DFT results

gallium nitride, N_i-Sc_Ga complex, charge +1, spin 1, about Cs symmetry, nucleus: Ga with 4 N at 1.90 to 1.98 Å, 2.71 Å from the atom with the most spin, mean of 2 alike
functional: DD-PBE0 on HSE06 geometries
⁶⁹Ga quadrupole coupling constant: 46.3 MHz
spin-up minus spin-down electron count in the atom's Voronoi cell: 0.037 electrons

beta-gallium oxide (C2/m, No. 12), K_Ga center, charge -1, spin 1/2, on the Ga site with 6 O at a mean 2.00 Å, about C1 symmetry, nucleus: Ga with 6 O at 1.93 to 2.08 Å, 3.26 Å from the atom with the most spin
functional: PBEsol on HSE06 geometries
remark: this charge is never the stable one
⁶⁹Ga quadrupole coupling constant: 9.74 MHz
spin-up minus spin-down electron count in the atom's Voronoi cell: -0.001 electrons